Computed values

## PbSn5Se6 (C2/m, #12)
PBEsol results
calculated band gap: 0.00 eV

## AuRhCu2 (P4/mmm, #123)
HISS results
remark: doubtful: it relaxed to a cell whose proportions differ from the given one's by over 8%
calculated band gap: 0.00 eV

## Sn3MgO4 (Amm2, #38)
HSE06 results
calculated band gap: 1.48 eV

## Ba2Ag2SeTeBr2 (P4mm, #99)
HSE06 results
calculated band gap: 2.04 eV

## BeCu2Br2Cl2 (Fmm2, #42)
DSH results
calculated band gap: 5.75 eV

## germanium disulfide (Fdd2, #43), +1.6% [010] uniaxial strain
HSE12s results
calculated band gap: 3.73 eV
expt.: unstrained GeS2 (amorphous): optical gap = 3.07 eV (298 K, Tauc gap)

## Ti4Ta4SiGe3 (Amm2, #38), under biaxial strain of +2.4% in the (100) plane
HSE06 results
calculated band gap: 0.00 eV

## Nb2CrCu (Fm-3m, #225)
N12-SX results
calculated band gap: 0.00 eV

## Mg3CaO4 (Pmmm)
SCAN0 results
calculated band gap: 6.96 eV

## Ga3Al2PAs4 (R3m, #160)
HSE06 results
calculated band gap: 1.90 eV

## Cs3RbPd2H8 (P-4, #81)
HSE06 results
calculated band gap: 4.22 eV

## K2CdSnBr6 (R3, #146)
evGW0@r2SCAN results
calculated band gap: 3.33 eV